tritin tetraoxide (Sn<sub>3</sub>O<sub>4</sub>) (space group Pbam)
functional: r2SCAN meta-GGA
K<sub>0</sub>: 41 GPa

CuLaTe<sub>2</sub> (space group P2<sub>1</sub>/c)
functional: r2SCAN+rVV10
electron DOS mass m<sub>de</sub>: 0.59 mₑ
effective density of states at the conduction band edge at 300 K: 1.1e+19 per cm³
energy of the next conduction band above the lowest one: 0.15 eV
effective mass (holes): 0.39 mₑ
density of states effective mass of holes: 0.53 mₑ
hole effective density of states (Nv) at 300 K: 9.7e+18 per cm³

GdCeO<sub>2</sub>S (space group P3m1)
functional: r2SCAN meta-GGA
hole effective density of states (Nv) at 300 K: 1.5e+21 per cm³
valence-band separation E<sub>v1</sub> − E<sub>v2</sub> within the VBM spin channel: 2.91 eV
energy spacing ΔE between the α- and β-spin valence-band tops: 2.55 eV

In<sub>2</sub>ZnPt<sub>2</sub> (space group P-3m1)
functional: r2SCAN meta-GGA
elastic shear modulus: 46.1 GPa
modulus of elasticity: 124 GPa
Poisson ratio: 0.35
D<sub>calc</sub>: 12.3 g/cm3
inverse volume compressibility: 133 GPa
A<sub>U</sub>: 0.53

Al<sub>7</sub>Ag (space group Fm-3m)
functional: r2SCAN meta-GGA
remark: metallic, and in good metals electrons carry most of the heat
electronic thermal conductivity from the Wiedemann–Franz law at 300 K: 100 W/(m·K)
Pugh ratio (K/G): 2.02
P-wave velocity V<sub>P</sub>: 6.39 km/s
shear sound velocity: 3.49 km/s
average acoustic velocity: 3.89 km/s
Debye characteristic temperature: 459 K
minimum lattice thermal conductivity: 1.2 W/(m·K)

NaRuO<sub>5</sub>As (space group C2/c)
functional: r2SCAN meta-GGA
NN As–O separation: 1.69 Å
NN Ru–O separation: 1.85 Å
NN Na–O separation: 2.37 Å

NiLuCsO<sub>3</sub> (space group Cmcm)
functional: r2SCAN+U
average volume of cesium atoms by Bader partitioning: 33.4 Å^3
average volume of lutetium atoms by Bader partitioning: 12.1 Å^3
average volume of nickel atoms by Bader partitioning: 11.1 Å^3
average volume of oxygen atoms by Bader partitioning: 16.1 Å^3

LiRbSbCl<sub>6</sub> (space group P312)
functional: r2SCAN+rVV10
EFG V<sub>zz</sub> (Rb): -2.91 ×10²¹ V/m²
quadrupole asymmetry parameter for rubidium: 0.00
magnitude of the Rb quadrupole coupling constant: 9.40 MHz
Rb NQR frequency ν<sub>NQR</sub> (highest line): 4.70 MHz
EFG V<sub>zz</sub> (Li): 0.00 ×10²¹ V/m²
EFG V<sub>zz</sub> (Sb): -0.37 ×10²¹ V/m²

TiHfAs<sub>2</sub>Te<sub>2</sub> (space group Imm2)
functional: r2SCAN meta-GGA
distance between nearest arsenic atoms: 2.61 Å
NN Ti–As separation: 2.73 Å
NN Hf–As separation: 2.80 Å
NN Ti–Te separation: 2.86 Å

C6H18FeHgN4S5Sb2 (space group P-1)
functional: r2SCAN+rVV10
avg. Bader charge (N): -1.16 e
avg. Bader charge (H): 0.16 e
avg. Bader charge (Hg): 0.54 e
avg. Bader charge (Fe): 1.28 e
avg. Bader charge (Sb): 1.17 e
avg. Bader charge (C): 0.32 e

IrAsTe (space group P2<sub>1</sub>3)
functional: r2SCAN meta-GGA
K<sub>0</sub>: 152 GPa

YRh4B4 (space group P42/nmc)
functional: r2SCAN meta-GGA
average volume of yttrium atoms by Bader partitioning: 13.3 Å^3
average volume of rhodium atoms by Bader partitioning: 14.9 Å^3
average volume of boron atoms by Bader partitioning: 7.9 Å^3

Tl4HfTe4 (space group R-3)
functional: r2SCAN+rVV10
K<sub>0</sub>: 28 GPa

AcNiGa2 (space group Cmmm)
functional: r2SCAN meta-GGA
electronic DOS at the Fermi energy: 0.68 per eV per atom

CdBiSe<sub>2</sub>Br (space group Pnma)
functional: r2SCAN+rVV10
theoretical energy gap: 1.8 eV

Ac2AsH2Cl (space group P-3m1)
functional: HSE06 hybrid DFT
theoretical energy gap: 2.1 eV